Compound & Case & Method & Remark & Result \\
\hline
strontium-doped Hf0.5Zr0.5O2, monoclinic P21/c polymorph, 3.12% cation-site substitution, 1.56% of O sites vacant as compensation & clamped to the polar phase's (111) plane at +2% biaxial strain, in its own lowest orientation, one quasi-random Zr16Hf15SrO63 cell & r²SCAN+rVV10 & not checked against measurements & theoretical band-gap energy (counting any defect levels) 4.07 eV \\
wurtzite Al0.67Sc0.33N with 4.17% Mg and 4.17% Ti on the cation sublattice & stress-free, one quasi-random Al28Sc16Ti2Mg2N48 cell, uniform polarization reversal through the layered hexagonal structure & HSE06 on r²SCAN+rVV10 geometries & - & theoretical band-gap energy (at the transition state) 2.51 eV \\
Ga-substituted wurtzite Zn0.67Mg0.33O (cation-site fraction 4.17%) with compensating cation vacancies (cation-site fraction 2.08%) & stress-free, one quasi-random Zn29Mg16Ga2O48 cell, lowest unconstrained path found for polarization reversal in 48 formula units & HSE06 on r²SCAN+rVV10 geometries & - & theoretical band-gap energy (at the transition state) 3.26 eV \\
polar orthorhombic HfO2 (space group 29) with cation-site Sc at 12.5% and compensating O vacancies on 3.12% of the O sublattice & (111) film at 0% biaxial strain, one quasi-random Hf28Sc4O62 cell, uniform polarization reversal with oxygen crossing the cation planes, through Pbcm & HSE06 on r²SCAN+rVV10 geometries & - & theoretical band-gap energy (at the transition state) 5.17 eV \\
La,V-codoped polar orthorhombic HfO2 (Pca2₁) with 6.25% La and 6.25% V on the cation sites & stress-free, one quasi-random Hf28La2V2O64 cell & DFT-LDA & not checked against measurements & theoretical band-gap energy (counting any defect levels) 1.72 eV \\
polar orthorhombic (Pca21) HfO2 with La on 6.25% of the cation sites and Ta on 6.25% of the cation sites & (001) film at 0% biaxial strain, one quasi-random Hf28La2Ta2O64 cell, uniform polarization reversal with the polar and spacer layers swapping roles & HSE06 on r²SCAN+rVV10 geometries & - & theoretical band-gap energy (at the transition state) 5.53 eV \\
perovskite BaTiO3 with 2 Y for Ba and 2 Al for Ti in 8 formula units & one quasi-random cell, stress-free, space group Cm & HSE06 on r²SCAN+rVV10 geometries & not checked against measurements & theoretical band-gap energy 3.72 eV \\
polar orthorhombic Hf0.5Zr0.5O2 (space group 29) with cation-site Be at 3.12% and compensating O vacancies on 1.56% of the O sublattice & clamped to the polar phase's (001) plane at +2% biaxial strain, in its own lowest orientation, one quasi-random Zr16Hf15BeO63 cell & r2SCAN meta-GGA & not checked against measurements & theoretical band-gap energy (counting any defect levels) 4.34 eV \\
titanium-doped tetragonal-phase Hf0.5Zr0.5O2 (P42/nmc), doping level 12.5% of cation sites & clamped to the polar phase's (111) plane at +2% biaxial strain, in its own lowest orientation, one quasi-random Hf14Zr14Ti4O64 cell & r2SCAN meta-GGA & not checked against measurements; the tetragonal cell is distorted, and is tetragonal only on average & theoretical band-gap energy (counting any defect levels) 3.36 eV \\
bilayer of GaSe-type Ga2SSe (S-Ga-Ga-Se from the bottom) on H-MoTe2 in AbA CbbC stacking & sites lettered from the bottom, anions in capitals, strained to a common lattice & r²SCAN+rVV10 & not checked against measurements & theoretical band-gap energy 1.03 eV \\
tetragonal (P42/nmc) HfO2 with N on 3.12% of the anion sites and F on 3.12% of the anion sites & stress-free, Hf32O60N2F2 cell & HSE06 on r²SCAN+rVV10 geometries & not checked against measurements; the tetragonal cell is distorted, and is tetragonal only on average & theoretical band-gap energy (counting any defect levels) 5.55 eV \\
tin-doped Hf0.5Zr0.5O2, antipolar orthorhombic phase (Pbca), dopant concentration 6.25% of cation sites & clamped to the polar phase's (111) plane at -2% biaxial strain, in its own lowest orientation, one quasi-random Hf15Zr15Sn2O64 cell & HSE06 on r²SCAN+rVV10 geometries & not checked against measurements & theoretical band-gap energy (counting any defect levels) 5.59 eV \\
monoclinic P21/c polymorph of ZrO2 doped with aluminum (12.5% of metal sites, each cation plane normal to the polar phase's b axis filled before the adjacent one is started) and compensated by oxygen vacancies (3.12% of oxygen sites) & stress-free, Zr28Al4O62 cell & HSE06 on r²SCAN+rVV10 geometries & not checked against measurements; the monoclinic phase is strongly distorted & theoretical band-gap energy (counting any defect levels) 5.38 eV \\
wurtzite AlN with P on 2.08% of the anion sites & stress-free, Al48PN47 cell, uniform polarization reversal through the layered hexagonal structure & HSE06 on r²SCAN+rVV10 geometries & - & theoretical band-gap energy (at the transition state) 4.34 eV \\
polar orthorhombic HfO2 (space group 29) with cation-site In at 6.25% and compensating O vacancies on 1.56% of the O sublattice & (001) film at 0% biaxial strain, one quasi-random Hf30In2O63 cell, lowest unconstrained path found for polarization reversal in 32 formula units & HSE06 on r²SCAN+rVV10 geometries & - & theoretical band-gap energy (at the transition state) 5.27 eV \\
lanthanum-doped Hf0.25Zr0.75O2, monoclinic P21/c polymorph, 6.25% cation-site substitution, 1.56% of O sites vacant as compensation & stress-free, one quasi-random Zr23Hf7La2O63 cell & HSE06 on r²SCAN+rVV10 geometries & not checked against measurements & theoretical band-gap energy (counting any defect levels) 5.00 eV \\
polar orthorhombic Hf0.5Zr0.5O2 (space group 29) with cation-site Sr at 6.25% and compensating O vacancies on 3.12% of the O sublattice & clamped to the polar phase's (111) plane at 0% biaxial strain, in its own lowest orientation, one quasi-random Hf15Zr15Sr2O62 cell & r2SCAN meta-GGA & not checked against measurements & theoretical band-gap energy (counting any defect levels) 4.06 eV \\
P42/nmc-phase Hf0.75Zr0.25O2 whose cation sites are 12.5% Gd and whose O sites are 3.12% vacant, the vacancies compensating the dopant & stress-free, one quasi-random Hf21Zr7Gd4O62 cell & HSE06 hybrid DFT & not checked against measurements; the tetragonal cell is distorted, and is tetragonal only on average; nearer to cubic than to tetragonal; 4f levels left out & theoretical band-gap energy (counting any defect levels) 5.70 eV \\
perovskite BaZrO3 with 1 Bi and 1 Li both substituting for Ba per 8 formula units & lowest arrangement found, stress-free, space group P4mm & DD-PBE0 on r²SCAN+rVV10 geometries & not checked against measurements & theoretical band-gap energy 5.26 eV \\
bilayer of H-WSTe (S-W-Te from the bottom) in AbA CbC stacking & sites lettered from the bottom, anions in capitals & HSE06 on r²SCAN+rVV10 geometries & not checked against measurements & theoretical band-gap energy 0.35 eV \\
HfO2 + 6.25 at.% Al + 6.25 at.% Ta (cation basis), orthorhombic Pbca, antipolar & clamped to the polar phase's (001) plane at +2% biaxial strain, in its own lowest orientation, one quasi-random Hf28Al2Ta2O64 cell & HSE06 on r²SCAN+rVV10 geometries & not checked against measurements & theoretical band-gap energy (counting any defect levels) 5.23 eV \\
Ca+Hf co-substituted Al0.75Sc0.25N in the zinc blende structure (cation site fractions: Ca 4.17%, Hf 4.17%) & stress-free, one quasi-random Al32Sc12Hf2Ca2N48 cell & DFT (PBEsol) & the same calculation in HSE06 missed its lab check & theoretical band-gap energy (counting any defect levels) 2.38 eV \\
wurtzite Al0.75Sc0.25N with substitutional Si (4.17% of cations) and substitutional C (4.17% of anions) & stress-free, one quasi-random Al34Sc12Si2C2N46 cell, lowest unconstrained path found for polarization reversal in 48 formula units & HSE06 on r²SCAN+rVV10 geometries & - & theoretical band-gap energy (at the transition state) 3.93 eV \\
K/Nb co-doped perovskite CaTiO3 (1 K_Ca + 1 Nb_Ti per 8 f.u.) & one quasi-random cell, stress-free, space group P1 & HSE06 on r²SCAN+rVV10 geometries & not checked against measurements & theoretical band-gap energy 3.84 eV \\